Calculated properties

V_O–2F complex near the interface of a-SiO2 on a-InGaZnO4, d_int = 1.3 Å (in a-InGaZnO4, from interface #1) / HSE (remark: one site in one model; a lower structure may be missing; not checked against measurements) / passivation reaction energy at the midgap Fermi level of amorphous InGaZnO4, chemical potential set by F2 molecules (negative if exothermic) -4.66 eV / passivation energy, 2 HF in and H2 out, exothermic < 0, Fermi level at amorphous InGaZnO4 mid-gap 1.15 eV
V_O–2F complex near the interface of a-Al2O3 on a-InGaZnO4, d_int = 2.5 Å (in a-InGaZnO4, from interface #2) / HISS (remark: one site in one model; a nearby site is lower; a lower state of another sort isn't counted; a lower structure may be missing; not checked against measurements) / passivation reaction energy at the midgap Fermi level of amorphous InGaZnO4, chemical potential set by F2 molecules (negative if exothermic) -5.54 eV / passivation energy, 2 HF in and H2 out, exothermic < 0, Fermi level at amorphous InGaZnO4 mid-gap 0.54 eV
V_O–2F complex near the interface of a-Al2O3 on a-InGaZn4O7, d_int = 0.2 Å (in a-Al2O3, from interface #1) / HSE (remark: one site in one model; a nearby site is lower; a lower state of another sort isn't counted; a lower structure may be missing; not checked against measurements) / passivation reaction energy at the midgap Fermi level of amorphous InGaZn4O7, chemical potential set by F2 molecules (negative if exothermic) -5.23 eV / passivation energy, 2 HF in and H2 out, exothermic < 0, Fermi level at amorphous InGaZn4O7 mid-gap 0.58 eV
O vacancy with added 2 F near the interface of SiO2 on Si(001) (model 2), d_int = 0.2 Å (in a-SiO2, from interface #1) / r²SCAN (remark: one site in one model; not checked against measurements) / E(products) − E(reactants) for passivation by atom exchange with molecular F2, with ε_F at silicon midgap -8.91 eV / passivation reaction energy (negative if exothermic) from 2 HF, releasing H2 (Fermi level at mid-gap of Si) -3.28 eV
an O vacancy with added 2 F near the interface of amorphous HfO2 on amorphous In2O3, 1.0 Å into the amorphous HfO2 from interface 1 / HSE (remark: one site in one model; a lower structure may be missing; not checked against measurements) / passivation reaction energy at the midgap Fermi level of amorphous In2O3, chemical potential set by F2 molecules (negative if exothermic) -5.07 eV / passivation energy, 2 HF in and H2 out, exothermic < 0, Fermi level at amorphous In2O3 mid-gap 0.74 eV
a C dangling bond (backed by three C, a C on a Si site of the top layer) with added F near the interface of SiO2 on the polar faces of 4H-SiC (model 4), 1.1 Å into the 4H-SiC from interface 1, the Si face, (0001), of 4H-SiC against SiO2 / HISS (remark: one site in one model; the site was built around H, so may be tight; a lower structure may be missing; not checked against measurements) / ΔE_r for passivation at E_F = (E_c + E_v)/2 of 4H-SiC (atoms exchanged with F2 molecules, negative = exothermic) -3.79 eV / passivation reaction energy (negative if exothermic) from HF, releasing 1/2 H2 (Fermi level at mid-gap of 4H-SiC) -0.75 eV
Ga dangling bond (backed by three As) with added F near the interface of Al2O3 on In0.5Ga0.5As(110), d = 1.1 Å into In0.5Ga0.5As, measured from interface 1 (Al2O3 on the upper (110) face of In0.5Ga0.5As) / HISS (remark: one site in one model; the site was built around H, so may be tight; a lower structure may be missing; the passivant also bonds to other atoms; not checked against measurements) / passivation reaction energy relative to F2 molecules, with the Fermi level at In0.5Ga0.5As midgap (negative if exothermic) -4.60 eV / passivation reaction energy (negative if exothermic) from HF, releasing 1/2 H2 (Fermi level at mid-gap of In0.5Ga0.5As) -1.56 eV
oxygen vacancy with incorporated fluorine near the interface between amorphous HfO2 and the amorphous In3GaZn2O8 beneath it, d_int = 0.5 Å (in a-In3GaZn2O8, from interface #2) / r²SCAN (remark: one site in one model; the defect moves or rebonds away from this site; a lower structure may be missing; not checked against measurements) / passivation reaction energy at the midgap Fermi level of amorphous In3GaZn2O8, chemical potential set by F2 molecules (negative if exothermic) -2.90 eV / reaction energy for passivating the defect with HF and liberating 1/2 H2, Fermi level at the middle of the amorphous In3GaZn2O8 band gap (exothermic negative) -0.08 eV